[DFT-LDA] Y-doped tetragonal (P42/nmc) Hf0.5Zr0.5O2 with Y on 18.8% of cation sites and compensating vacancies on 4.69% of O sites, no applied stress, one SQS realization with cell contents Hf13Zr13Y6O61 (remark: not checked against measurements; the tetragonal cell is distorted, and is tetragonal only on average; nearer to cubic than to tetragonal): calculated band-gap energy (counting any defect levels) = 3.9 eV
[LAK on r2SCAN geometries] heavily doped InAs (F-43m) with 1.56% substitution of In by Cd ([Cd] = 2.8×10²⁰ cm⁻³), periodically repeated neutral impurity, at the pure host's r2SCAN+rVV10 lattice constants, SOC not included (remark: the same calculation in HSE06 missed its lab check): energy upshift ΔE of the fundamental absorption edge = 0.220 eV, hole optical mass = 0.498 m_e, ħω_p = 0.877 eV
[DFT-LDA] polar orthorhombic (Pca2_1) Hf0.5Zr0.5O2, Al on 6.25% of cation sites, compensating O vacancies on 1.56% of O sites, uncompensated O vacancies on 1.56% of O sites, no applied stress, one SQS realization with cell contents Hf15Zr15Al2O62 (remark: not checked against measurements): tr(ε^S)/3 (static, relative) = 24.0, one third of the trace of the optical dielectric tensor = 5.51, static dielectric constant along the long a axis at fixed strain = 20.6, strain-clamped static dielectric constant ε_bb = 25.2, low-frequency dielectric constant along [001], the polar axis, at constant strain = 26.2
[ωB97M-V/SMD//B3LYP-D4] second intermediate in the aqueous cleavage of the Ge-O bond of Ge(OH)3-OSiH3 (a cluster model of SiGe's oxide) by HF, 3 further explicit waters, etchant at 1 mol/L, associative path; at this point: adduct: Wiberg bond index (WBI) for the Ge-O bond to the departing group = 0.39, partial charge on the central Ge from IAO population analysis = 1.78 e, IAO atomic charge on the departing O atom = -0.85 e, Ge-F Wiberg bond order (new bond) = 0.51
[ωB97M-V/C-PCM//B3LYP-D4] aqueous reaction H8N4Si2 (SMILES N[Si]1(N)N[SiH2]N1) + H2O → Si(OH)(NH2)2(NHSiH2NH2), purely implicit solvation in pure water, undissociated molecules at 1 M (remark: checked against only a few measurements): Gibbs free energy of reaction at 25 °C = -89.8 kJ mol⁻¹
[HSE06 on r2SCAN+rVV10 geometries] a 5-layer stack of MoS2 in AbA BcB AbA BcB CaC stacking, sites lettered from the bottom, anions in capitals (remark: not checked against measurements): conduction band minimum at K relative to the top vacuum level = -4.320 eV, CBM weight on layer 1 from the bottom = 0.00 %, CBM weight on layer 2 from the bottom = 0.00 %, CBM weight on layer 3 from the bottom = 100 %, CBM weight on layer 4 from the bottom = 0.00 %, CBM weight on layer 5 from the bottom = 0.00 %
[r2SCAN meta-GGA] amorphous In-Ga oxide (In:Ga = 3:1), Ga atom (bonded to 5 O; 3.22 Å from the defect) at an O vacancy (charge 0; the missing O was bonded to 1 In and 2 Ga; nearest metals Ga at 2.0 Å, In at 2.0 Å, Ga at 2.7 Å, Ga at 3.2 Å and In at 3.5 Å) (remark: not checked against measurements; a learned potential made the glass; with the core hole its sign may differ): initial-state contribution to the Ga 1s binding energy shift from the average over Ga atoms in the defect-free film = -0.23 eV, change in the atom's initial-state Ga 1s binding energy on introducing the defect = -0.02 eV
[PBEsol on r2SCAN geometries] Al1 Ni1 (space group Pm-3m), gallium-for-aluminum substitution (remark: not checked against measurements): solution energy of Ga relative to bulk Ga and bulk Al = 0.50 eV
[r2SCAN meta-GGA] Ir (space group Fm-3m), (311) cleavage (remark: this method missed its lab check; leaves out plastic flow and lattice trapping): minimum Griffith mode-I fracture toughness over crack-front directions = 1.97 MPa m^0.5, Griffith fracture toughness K_Ic (max. over crack front orientations) = 2.00 MPa m^0.5
[r2SCAN+rVV10] Y,Ce-codoped polar orthorhombic (Pca2_1) Hf0.5Zr0.5O2 with Y on 6.25% and Ce on 3.12% of the cation sites and compensating vacancies on 1.56% of the O sites, zero external stress, one Zr15Hf14Y2CeO63 SQS supercell, one domain, index 1 for the long axis and 3 for the polar axis, pointing along P relative to fluorite (remark: not checked against measurements): elastic stiffness C11 = 369 GPa, elastic stiffness C22 = 381 GPa, elastic stiffness C33 = 378 GPa, elastic stiffness C23 = 127 GPa, elastic stiffness C13 = 119 GPa, elastic stiffness C12 = 148 GPa
[BEEF-vdW on rescaled rev-vdW-DF2 geometries] substitutional In on one Al site 4.7 Å below the Al-terminated θ-CuAl2(001) surface (remark: the same calculation in rev-vdW-DF2 missed its lab check on pure metals): substitution energy of In for Al (In referenced to gas-phase InH3 minus 3/2 H2, Al to solid Al) = -1.27 eV
[RPBE on r2SCAN geometries] Ru (space group Fm-3m), shear displacement of 1/2[110] across the (001) slip plane (remark: not checked against measurements): unstable stacking-fault energy, relaxed only along the normal = 1199 mJ/m²